Computed values

## CH$_{3}$CH$_{2}$CH adsorbed at the Ru/Si-terminated (110) face of CsCl-type RuSi
RPBE//rev-vdW-DF2 results
remark: the same calculation in rev-vdW-DF2 missed its lab check
formation energy relative to CH$_{4}$(g) and H$_{2}$(g): 3.46 eV

## interstitial H$_{2}$ in low-density a-InGaZnO$_{4}$ (4.75 g/cm³), mean over sites beside voids, Fermi level at the conduction band minimum, against H2 gas
r²SCAN results
remark: a learned potential made the glass; not checked against measurements
energy of formation at charge 0 with H$_{2}$ remaining intact: -0.13 eV

## cyclo[CH(O)CHCHCHCHCH] adsorbed on Mo(111)
optB88-vdW//rev-vdW-DF2 results
remark: the same calculation in rev-vdW-DF2 missed its lab check
formation energy E$_{f}$ with respect to gaseous H$_{2}$O, CH$_{4}$ and H$_{2}$: 4.26 eV

## Rh(CF$_{3}$C(O)CC(CF$_{3}$)O) surface species on the (111) facet of Rh
optB88-vdW//rev-vdW-DF2 results
remark: the same calculation in rev-vdW-DF2 missed its lab check
formation energy w.r.t. Rh(s) + H$_{2}$O(g) + CH$_{4}$(g) + HF(g) + H$_{2}$(g): 9.84 eV

## CH2 adsorbed on Ru(0001) precovered with 1.9 (EtCp) per nm², 1.59 nm² cell
rev-vdW-DF2 results
remark: this method missed its lab check on clean surfaces
formation energy relative to CH$_{4}$(g) and H$_{2}$(g): 0.51 eV

## W(CH$_{3}$)$_{3}$ on Si-terminated tetragonal WSi$_{2}$(112)
r²SCAN+rVV10//rev-vdW-DF2 results
remark: the same calculation in rev-vdW-DF2 missed its lab check; some starts fell apart, so it may be short-lived
energy of formation from W(s), CH$_{4}$(g) and H$_{2}$(g): 2.75 eV

## interstitial O$_{2}$ molecule in amorphous In-Ga-Zn oxide (In:Ga:Zn = 1:3:2), at a site beside a void where it rests at charge 0 as a triplet O2 molecule, with O bonded to no metal, and O bonded to no metal, Fermi level at the conduction band minimum, against O2 gas
HSE06 (relaxed in HSE06) results
remark: a learned potential made the glass; not checked against measurements, and a related check on crystals missed; without dispersion; one site in one model
E^f (q = 0): 1.18 eV
E^f (q = -1): 0.07 eV
E^f (q = -2): -0.85 eV

## As on Ga's site near the interface of Al2O3 on As-terminated In0.5Ga0.5As(001), 8.4 Å into the In0.5Ga0.5As from interface 2, the lower As-terminated (001) face of In0.5Ga0.5As against Al2O3, at a site bonded to 4 As, Fermi level at the VBM of In0.5Ga0.5As, against grey As and α-Ga
HISS results
remark: one site in one model; a hybrid's energy for a metal is a doubtful reference; not checked against measurements
defect formation energy E$_{f}$ for q = +2: 1.51 eV
defect formation energy E$_{f}$ for q = +1: 1.85 eV
defect formation energy E$_{f}$ for q = 0: 2.50 eV

## one added water molecule (whole or as two hydroxyls) in amorphous In-Ga oxide (In:Ga = 3:1), at a site beside a void where it rests at charge 0 as two hydroxyls, with O bonded to In at 2.15 Å, In at 2.24 Å, In at 2.39 Å, and O bonded to In at 2.24 Å, In at 2.27 Å, Fermi level at the conduction band minimum, against water vapour
HSE06 results
remark: a learned potential made the glass; not checked against measurements, and a related check on crystals missed; without dispersion; one site in one model
E^f (q = 0): -0.59 eV

## Ir(hfac) adsorbed on Ir(211), hfac: hexafluoroacetylacetonate
rev-vdW-DF2 results
remark: this method missed its lab check
formation energy w.r.t. Ir(s) + H$_{2}$O(g) + CH$_{4}$(g) + HF(g) + H$_{2}$(g): 8.21 eV

## CHCC(ads) on Al-terminated CuAl$_{2}$(001), θ phase
optB88-vdW//rev-vdW-DF2 results
remark: the same calculation in rev-vdW-DF2 missed its lab check; the surface itself rearranges
formation energy relative to CH$_{4}$(g) and H$_{2}$(g): 4.25 eV